Q: What does HSE06 give for Nb replacing Hf neighboring Si replacing Hf (NbHf–SiHf) in baddeleyite-type hafnium dioxide (net spin 0 μB at charge +1 and 1 μB at charge 0) (remark: such energies were too low in their lab check)?
A: The vertical emission energy if radiative (electron capture at charge +1) is 0.73 eV and the vertical photoionization energy (electron release from charge 0) is 2.57 eV.

Q: What does HSE06 give for Mg replacing Al (MgAl) in wurtzite aluminium nitride (P6<sub>3</sub>mc, hexagonal) (net spin 1 μB at charge 0 and 0 μB at charge -1) (remark: such energies were too low in their lab check)?
A: The vertical emission energy if radiative (electron capture at charge 0) is 4.12 eV and the vertical photoionization energy (hole release from charge 0) is 1.47 eV.

Task: estimate the r²SCAN result for Sn on In's site next to a vacancy of In in bixbyite In2O3 (Ia-3) (on the In site with 6 O neighbours at a mean 2.18 Å and the In site with 6 O neighbours at a mean 2.19 Å, net spin 1 μB at charge +1 and 0 μB at charge 0) (remark: one charge is never the lowest (negative U); a lower electronic state was found; the host also self-traps holes; such energies were too low in their lab check).
Answer: vertical emission energy if radiative (hole capture at charge 0) 0.08 eV

Task: estimate the r²SCAN result for Se replacing O (SeO) in m-zirconium oxide (on the O site with 3 Zr neighbours at a mean 2.09 Å, net spin 0 μB at charge +2 and 1 μB at charge +1, in a metastable form at charge +2) (remark: it has rearranged away from the named sites; one charge is never the lowest (negative U); the host also self-traps holes; such energies were too low in their lab check).
Answer: vertical emission energy if radiative (hole capture at charge +1) 0.12 eV and vertical photoionization energy (hole release from charge +2) 3.72 eV

Q: What does DD-r²SCAN give for La on Al's site next to a vacancy of O in alpha-Al2O3 (R-3c) (net spin 0 μB at charge +2 and 1 μB at charge +1, in a metastable form at charge +1) (remark: such values missed their lab check)?
A: The vertical emission energy if radiative (electron capture at charge +2) is 3.28 eV, the vertical photoionization energy (electron release from charge +1) is 6.32 eV, the vertical emission energy if radiative (hole capture at charge +1) is 3.83 eV and the vertical photoionization energy (hole release from charge +2) is 6.87 eV.

Q: What does r²SCAN give for C replacing La (CLa) in hexagonal lanthanum(III) oxide (net spin 2 μB at charge -3 and 1 μB at charge -4) (remark: the same atoms are lower as another defect; the host also self-traps holes; such energies were too low in their lab check)?
A: The vertical emission energy if radiative (hole capture at charge -4) is 2.59 eV.

Task: estimate the HISS result for Sn replacing Ga neighboring W replacing In (SnGa–WIn) in monoclinic indium gallium zinc oxide (InGaZnO<sub>4</sub>) (P2/m, monoclinic) (with its cations ordered, on the In site with 6 O neighbours at a mean 2.19 Å, net spin 1 μB at charge +3 and 2 μB at charge +2) (remark: the same atoms are lower as another defect; the pair isn't bound at some charges; such values missed their lab check).
Answer: vertical emission energy if radiative (electron capture at charge +3) 0.19 eV, vertical photoionization energy (electron release from charge +2) 2.36 eV, vertical emission energy if radiative (hole capture at charge +2) 1.69 eV and vertical photoionization energy (hole release from charge +3) 3.85 eV

Q: What does DD-r²SCAN give for interstitial F in alpha-quartz SiO2 (P3221) (net spin 0 μB at charge +1 and 1 μB at charge 0, in a metastable form at charge 0) (remark: the same atoms are lower as another defect; a lower electronic state was found; such values missed their lab check)?
A: The vertical emission energy if radiative (electron capture at charge +1) is 2.79 eV and the vertical photoionization energy (hole release from charge +1) is 7.79 eV.